Calculated properties

r²SCAN+SOC run on V6RhPt [Pm-3], Ir substituting for Rh, 1 in 4 finished: density of electronic states g(E) within roughly 0.4 eV on either side of the Fermi level = 1.009 states/eV per atom
r2SCAN run on monoclinic CoYF5 [C2/c, No. 15], substitutional O impurity at the F site (O_F) (2-fold site), 1 out of 20 finished: ΔE_sub = 2.4 eV